Simulation summary

When (111) cleavage of MgO (space group Fm3̄m) (with a stepped cut in a cell of 5.93 × 5.93 Å at 60°) is calculated with r2SCAN (remark: not checked against measurements; may depend on the slab's thickness), the relaxed work of separation (both faces together, for the lowest structure found in r2SCAN) is 5.17 J/m².
When Mn/Rh(100), single adatom at a close-packed step is calculated with PBEsol (remark: the same calculation in r2SCAN+rVV10 missed its lab check on metal adatoms), the adsorption energy at the step's foot, from the free atom (negative if bound) is -4.966 eV.
We ran binary-encounter-Bethe (BEB) theory on Hartree-Fock orbitals with an ωB97M-V threshold on gaseous BF3(OMe2) (name: (dimethyl ether)trifluoroboron) (remark: this method missed its lab check) and found that its peak total electron-impact ionization cross section is 10.6 Å².
We ran ωB97M-V/SMD//B3LYP-D4 on the wet-etch step in which HF in water breaks the Ta-O bond of the Ta₂O₅ cluster model TaO(OH)₂-OTaO(OH)₂ (no further explicit waters, etchant at 1 mol/L, a path on which the metal first binds the new group) (remark: this method missed its lab check; the metal has fewer neighbors than in many solids, so may react far more easily than its film; the metal may hold too few waters; ωB97M-V's barriers on metals are below measured ones; forms with a further bridge, which can be much lower, were left out) and found that its Gibbs energy barrier at 25 °C (largest rise from the reactants or any minimum reached first) is 71.3 kJ/mol and its log10 of the Eyring rate per bond in s⁻¹ (25 °C, 1 mol/L of etchant) is 0.3.
We ran HSE06-D3(BJ)//r2SCAN+rVV10 on the reaction OH* + HCOOH → O2CH* + H2O (surface group's replacement) on hydroxylated monoclinic HfO2(-111), with 2.3 terminal OH and 2.3 bridging OH per nm² (1.31 nm² cell) (remark: not checked against measurements; no saddle was found) and found that its overall barrier (largest rise from any state to a later one, desorption included) is 1.01 eV.
When a free-standing 1.48 nm thick (0001) film of VSi2 (space group P6222) (7 atomic layers, 300 K, current along [11-20]) is calculated with r2SCAN (remark: not checked against measurements; magnetic here, unlike the bulk, perhaps spuriously), the ballistic conductance per width is 5.14 G₀/nm, the ballistic conductance per cross-sectional area is 0.270 ×10¹⁵ S/m², the ratio to the bulk's ballistic conductance per area is 0.661, the ratio to the bulk's conductivity (at the same constant relaxation time) is 0.756 and the share of the ballistic conductance in the majority spin channel is 46 %.
We ran r2SCAN on a Zn atom (bonded to 5 O at 1.93 to 2.27 Å) in amorphous Ga-Zn oxide (Ga:Zn = 1:5) (defect-free, quenched sample 6) (remark: such values missed their lab check; a learned potential made the glass) and found that its quadrupole coupling C_Q of ⁶⁷Zn is -24.9 MHz and its field-gradient asymmetry η is 0.83.
We ran r2SCAN on the Mg_Ga-S_As complex in cubic GaAs (charge 0, C3v symmetry, local vibrational mode: the highest of 2, shared by the defect's Mg and S) and found that its isotope shift of the harmonic wavenumber (³⁴S in place of ³²S at the defect's S) is -3.4 cm-1 and its isotope shift of the harmonic wavenumber (²⁶Mg in place of ²⁴Mg at the defect's Mg) is -7.1 cm-1.
When an O atom (bonded to 4 In; 3.07 Å from the defect) at an O vacancy holding one H (charge -1; as H on metal; the missing O was bonded to 2 In and 1 Ga; nearest metals In at 1.6 Å, Ga at 1.8 Å, In at 2.2 Å, In at 3.5 Å and In at 3.5 Å) in a-InGaO (In:Ga = 2:1) is calculated with LAK on r2SCAN geometries (remark: such values missed their lab check; a learned potential made the glass; it may ionize in a larger cell; metals trap two of the electrons, and in HSE06 such forms are almost never as stable as charge +1), the quadrupole coupling C_Q of ¹⁷O is 2.74 MHz.
We ran PBEsol on HSE06 geometries on a Si dangling bond (backed by two Ge and one O) with added Br (charge 0; 0.6 Å into the amorphous SiO2 from the Si0.75Ge0.25/SiO2 interface at the channel's lower face; nearest its centre are Br at 1.1 Å, Si at 1.1 Å and O at 2.2 Å) in a stack of HfO₂ with an interfacial layer of SiO₂ on Si₀.₇₅Ge₀.₂₅(001) strained to match silicon (remark: atoms' shifts narrowly missed their lab check; one small model of the interface; the alloy is an ordered stand-in) and found that its initial-state Ge 2p binding-energy shift caused by the defect (one atom 4.4 Å from the defect's centre) is 0.03 eV, its initial-state Si 2p binding-energy shift caused by the defect (one atom 4.5 Å from the defect's centre) is 0.04 eV, its initial-state O 1s binding-energy shift caused by the defect (one atom 4.6 Å from the defect's centre) is -0.02 eV, its initial-state Si 2p binding-energy shift caused by the defect (mean over 2 atoms 4.7 Å from the defect's centre) is 0.04 eV and its initial-state O 1s binding-energy shift caused by the defect (one atom 4.9 Å from the defect's centre) is -0.04 eV.
When an α-PbO₂-type TiO₂ supercell (16 formula units) containing 1 In_Ti and 1 F_O substitutional defects (lowest arrangement found, stress-free) is calculated with r2SCAN+rVV10 (remark: this method missed its lab check; these methods wrongly put other TiO2 phases below rutile; the α-PbO2-type cell's phonons weren't tested), the energy relative to the rutile phase is -21.8 meV per formula unit.
We ran r2SCAN+rVV10//rev-vdW-DF2 on AlI₃(ads) → AlI₂(ads) + I(ads) on acac-precovered (2.5 nm⁻²) Al/Sc-terminated Al₃Sc(111) (2.03 nm² cell, acac: acetylacetonate) (remark: the same calculation in rev-vdW-DF2 missed its lab check on clean surfaces' barriers; the layer rearranges into a higher form than its reference, and a lower one may exist; an adsorbed state may be short-lived) and found that its activation barrier from the adsorbed reactant is 0.04 eV.